antiparallel bilayer of CdI2-type ZnCl2 on H-MoTe2 in AbA BaC stacking, stacking listed bottom to top, anions in uppercase, layers strained to a common in-plane lattice constant
functional: HSE06 on r2SCAN+rVV10 geometries
remark: not checked against measurements
computed energy band gap: 1.53 eV

gas-phase electron-impact dissociative ionization e + TaH5 → TaH4⁺ + H + 2e
functional: PBE0-D3(BJ)//ωB97X-D3(BJ)
remark: not checked against measurements
thermodynamic threshold energy at 0 K: 10.48 eV

Si0.5Ge0.5(100)-(2×1), with one H on each dimer atom, then modified (H replaced by F: 4.9 per nm²), recoil ejection of SiF3 from the surface, SiF3 with 1 Si-Ge bond to the surface given a translational kick straight out along the normal, its Si starting 0.89 Å under the highest atom, in a 1.22 nm² cell at 0 K
functional: HSE06 on r2SCAN geometries
remark: not checked against measurements
energy required to fully detach neutral SiF3 without re-optimisation of either fragment: 2.88 eV

c-elemental silicon, substitutional Se dopant next to Cl at an interstitial site (Se(Si)–Cl(i)), charge +1, atom: Cl with 1 Si at 2.06 Å, part of the defect
functional: HSE06 ΔSCF on r2SCAN geometries
remark: such values missed their lab check, which had only other elements; one k-point can split like atoms by about 0.3 eV
Cl 2p core-level binding energy shift relative to interstitial Cl in charge state +1: -1.28 eV

amorphous Al2O3 with 7.2 OH per nm², surface O atom (bonded to H and Al, and to Al of the adsorbate; 0.2 Å below the adsorbate-free surface's top heavy atom) beside reacted AlMe3 (split into C2H6Al (on O) and CH3 (on Al)), coverage 0.90 per nm²
functional: PBEsol ΔSCF on r2SCAN+rVV10 geometries
remark: its lab check passed, but had no case like this; one small patch, and a learned potential made the glass; the surface is metastable, as it has a lower form; other products may be lower
O 1s core-level binding energy (CLBE, from the surface's pre-adsorption vacuum level, aligned to one measured peak): 537.86 eV
ΔEB(O 1s) relative to the substrate line: 1.82 eV

amorphous InGaZnO4 (cooled at 270 K/ps), Ga atom (neighbours O at 1.84, 1.90 and 1.92 Å; H at 1.61 Å; nearest metal Zn at 3.08 Å; 1.62 Å from the defect) at an O vacancy holding two H (charge 0; as two H on metals; the missing O was bonded to 2 Ga and 1 Zn; nearest metals Zn at 1.8 Å, Ga at 2.0 Å, Ga at 2.2 Å, In at 3.6 Å and Zn at 3.7 Å)
functional: r²SCAN
remark: not checked against measurements; a learned potential made the glass; includes a lasting rearrangement of the glass; with the core hole its sign may differ
Ga 1s XPS binding energy shift (initial-state approximation) referenced to the mean of all Ga sites in the defect-free film: 0.19 eV
ΔEB(Ga 1s, initial state) with respect to the same site in the defect-free cell: -0.31 eV

clean TiN(100) surface, reaction Ru(EtCp)2 → C14H17Ru* + H* (by C-H scission, on the surface's metal atoms; Ru(EtCp)2 = bis(ethylcyclopentadienyl)ruthenium) at a full inhibitor layer of benzotriazole (bound by benzotriazole → C6H4N3* + ½ H2; 5.0 per nm²), 1.78 nm² slab cell, gas phase at 10 Pa
functional: transition-state theory on optB88-vdW//r2SCAN+rVV10
remark: not checked against measurements; from a constrained structure, not a true saddle; with estimated vibrations
Arrhenius activation energy Ea with the adsorbed state as initial state, T = 250 °C: 5.08 eV
log k (base 10, k in s⁻¹) for the surface reaction from the adsorbed state at 250 °C: -35.5
base-10 logarithm of the reactive sticking coefficient, 250 °C: -46.2

H2O2-induced Si–C bond oxidation in aqueous medium for a cluster mimicking low-k SiOC:H (SiF3-CH3), reactants plus 3 explicit H2O, etchant conc. 1 M, multistep oxidative route
functional: ωB97M-V/SMD//B3LYP-D4
remark: this method missed its lab check; probably too high, as this functional overestimates saddles with a long O-O bond
Gibbs energy of the second transition state relative to the separated reactants (C-O forms, Si-C breaks and O-O breaks, 25 °C): 141.1 kJ/mol